{"formula": "tetragonal InFeSc2", "sg": "No. 123", "xc": "RPA@PBEsol", "remark": "doubtful: it includes the strain energy of another functional's geometry", "formation enthalpy [eV/atom]": -0.31}
{"formula": "orthorhombic ZrAl2PbO6", "sg": "No. 38", "xc": "SevenNet-l3i5 (machine-learned potential)", "formation enthalpy [eV/atom]": -2.62}
{"formula": "tetragonal AlCu2Pd", "sg": "No. 123", "xc": "HSE06 hybrid DFT", "remark": "doubtful: it includes the strain energy of another functional's geometry", "formation enthalpy [eV/atom]": -0.48}
{"formula": "FeTe", "sg": "P63/mmc", "xc": "rSCAN", "formation enthalpy [eV/atom]": 0.09}